First-principles data

compound	symmetry	case	functional	result
rubidium metatitanate	Cmce	interstitial H (H<sub>i</sub>)	the study of a defect (r2SCAN, against HSE06's band edges)	E<sub>form</sub> (mid-gap Fermi level, growth conditions favoring the defect) 0.84 eV
Mg2Al2S5	P-3m1	Fe on Al's site	the study of a defect (r2SCAN+rVV10, against HSE06's band edges)	E<sub>form</sub> (mid-gap Fermi level, growth conditions favoring the defect) -0.05 eV
Bi<sub>2</sub>GeTeO<sub>8</sub>	P2/c	interstitial Cl (Cl<sub>i</sub>)	the study of a defect (r2SCAN, against HSE06's band edges)	E<sub>form</sub> (mid-gap Fermi level, growth conditions favoring the defect) 5.34 eV; interstitial incorporation energy of chlorine from its elemental phase, with the Fermi level at the centre of the band gap 4.14 eV
Cu<sub>2</sub>HgAl<sub>2</sub>Te<sub>5</sub>	C222<sub>1</sub>	interstitial H (H<sub>i</sub>)	the study of a defect (r2SCAN+rVV10, against HSE06's band edges)	E<sub>form</sub> (mid-gap Fermi level, growth conditions favoring the defect) 1.48 eV
potassium orthovanadate	Pnma	interstitial H (H<sub>i</sub>)	the study of a defect (r2SCAN, against HSE06's band edges)	E<sub>form</sub> (mid-gap Fermi level, growth conditions favoring the defect) 0.79 eV
ordered In₀.₂₅Ga₀.₂₅Al₀.₅Sb	I4̄2m	H interstitial	the study of a defect (r2SCAN, against HSE06's band edges)	E<sub>form</sub> (mid-gap Fermi level, growth conditions favoring the defect) 1.87 eV
In<sub>2</sub>GaAlP<sub>4</sub>	Pc	Si at the P position (Si<sub>P</sub>)	the study of a defect (r2SCAN+rVV10, against HSE06's band edges)	E<sub>form</sub> (mid-gap Fermi level, growth conditions favoring the defect) 0.93 eV
CuHgBe2InTe5	P1	interstitial H	the study of a defect (r2SCAN, against HSE06's band edges)	E<sub>form</sub> (mid-gap Fermi level, growth conditions favoring the defect) 1.79 eV
Tl<sub>3</sub>NbO<sub>4</sub>	Pmn2<sub>1</sub>	N at the O position (N<sub>O</sub>)	the study of a defect (r2SCAN, against HSE06's band edges)	E<sub>form</sub> (mid-gap Fermi level, growth conditions favoring the defect) 2.96 eV
Cu2HgSiTe3Se	Cm	interstitial H	the study of a defect (r2SCAN+rVV10, against HSE06's band edges)	E<sub>form</sub> (mid-gap Fermi level, growth conditions favoring the defect) 1.64 eV
yttrium metaborate	Ibam	interstitial H (H<sub>i</sub>)	the study of a defect (r2SCAN, against HSE06's band edges)	E<sub>form</sub> (mid-gap Fermi level, growth conditions favoring the defect) 1.94 eV
zinc-blende ZnSe	F-43m	Cu on Zn's site	the study of a defect (r2SCAN+rVV10, against HSE06's band edges, with one trapped carrier's self-interaction removed)	E<sub>form</sub> (mid-gap Fermi level, growth conditions favoring the defect) 0.12 eV
CdBe<sub>3</sub>Te<sub>4</sub>	Pmn2<sub>1</sub>	Sb at the Te position (Sb<sub>Te</sub>)	the study of a defect (r2SCAN+rVV10, against HSE06's band edges, with one trapped carrier's self-interaction removed)	E<sub>form</sub> (mid-gap Fermi level, growth conditions favoring the defect) 0.25 eV
ordered Hf<sub>0.5</sub>Ti<sub>0.5</sub>O<sub>2</sub>	Pca2<sub>1</sub>	interstitial H (H<sub>i</sub>)	the study of a defect (r2SCAN, against HSE06's band edges, with one trapped carrier's self-interaction removed)	E<sub>form</sub> (mid-gap Fermi level, growth conditions favoring the defect) 0.18 eV
Cu<sub>3</sub>AsS<sub>4</sub>	I-42m	Ni at the Cu position (Ni<sub>Cu</sub>)	the study of a defect (r2SCAN, against HSE06's band edges)	E<sub>form</sub> (mid-gap Fermi level, growth conditions favoring the defect) 0.73 eV
TaI<sub>3</sub>Br	C2/m	interstitial H (H<sub>i</sub>)	the study of a defect (r2SCAN+rVV10, against HSE06's band edges)	E<sub>form</sub> (mid-gap Fermi level, growth conditions favoring the defect) 0.95 eV